Simulation summary

| Compound | System | Functional | Remark | Result |
|---|---|---|---|---|
| clean Co(0001) | surface Co atom (bonded to 9 Co, and to W of the adsorbate; 0.2 Å below the adsorbate-free surface's top heavy atom) beside reacted WCl6 (split into Cl4W (on Co) and 2 × Cl (on Co)), surface coverage 1.19 nm⁻² | r²SCAN+rVV10 | other products may be lower | Co-Co bond length (min) 2.27 Å; longest Co–Co bond length 2.52 Å; Co–W bond length to the adsorbate 2.19 Å |
| amorphous oxide of Ga and Zn in the atomic ratio 1:5 | Zn atom (bonded to 4 O; 3.00 Å from the defect) at an O vacancy (charge 0; the missing O was bonded to 2 Ga and 1 Zn; nearest metals Ga at 1.6 Å, Ga at 1.8 Å, Zn at 2.5 Å, Zn at 3.0 Å and Zn at 3.4 Å) | HSE06 on r²SCAN geometries | such values missed their lab check; a learned potential made the glass | ⁶⁷Zn quadrupolar coupling constant C_Q -6.7 MHz |
| F-43m CdTe containing 9.0×10²⁰ cm⁻³ of As_Te defects (6.25% of Te sites) | ordered neutral dopants, r2SCAN+rVV10 lattice parameters of the pristine host, spin-orbit coupling neglected | TASK on r²SCAN geometries | not checked against measurements | penetration of the Fermi level into the valence band 0.171 eV; height of the conduction-band minimum (CBM) above the Fermi energy 2.045 eV |
| substitutional Bi on the Cu site in amorphous Cu₅₀Ta₅₀ | sample mean, one value per site | RPBE on r²SCAN geometries | not checked against measurements; a learned potential made the glass; only 1 site gave a value; sites were chosen for an easy hop of the host's atom | binding energy with an adjacent copper vacancy, positive when binding is favorable 0.12 eV; barrier to jump into a neighbouring Cu vacancy 0.79 eV |
| ZrCl4 adsorbed on fluorinated α-Al2O3(1-102), with 8.2 terminal F and 8.2 bridging F per nm² | coverage 0.82 per nm², intact | r²SCAN+rVV10 | partly dissociated, with a bond stretched by over 18%; the surface is metastable, as it has a lower form; a bond of the surface opens | Q_Bader(adsorbate), net 0.06 e; vacuum level shift upon adsorption -1.11 eV |
| reactant complex for gas-phase oxidative addition of SiH₂Cl₂ to Mo(CH₂CHCHCH₂)₂ to give Mo(CH₂CHCHCH₂)₂(SiH₂Cl)Cl | S = 1 | r²SCAN-D4//ωB97X-D3(BJ) | not checked against measurements | H_rel (298 K, separated reactants as zero) -18.9 kJ mol⁻¹ |
| amorphous oxide of In and Zn in the atomic ratio 1:1 | Zn atom (neighbours O at 1.85, 1.86, 2.13 and 2.15 Å; nearest metal Zn at 2.77 Å; 2.11 Å from the defect) at an O vacancy (charge +2; the missing O was bonded to 1 In and 2 Zn; nearest metals Zn at 2.0 Å, Zn at 2.1 Å, In at 2.2 Å, Zn at 3.4 Å and Zn at 3.6 Å) | LAK ΔSCF on r²SCAN geometries | not checked against measurements; a learned potential made the glass; without the cell's charged background, about 0.2 eV higher per unit of positive charge | Zn 2p BE shift vs. mean Zn BE of the defect-free film 0.25 eV |
| reaction SiH4* + Cl* → SiH3* + HCl* on Ru/Si-terminated CsCl-type RuSi(110) precovered with 7.2 Cl per nm² | A = 0.97 nm² | RPBE//rev-vdW-DF2 | an adsorbed state may be short-lived; the surface itself rearranges; the layer rearranges into a higher form than its reference, and a lower one may exist | transition-state energy relative to the separately adsorbed products 1.01 eV |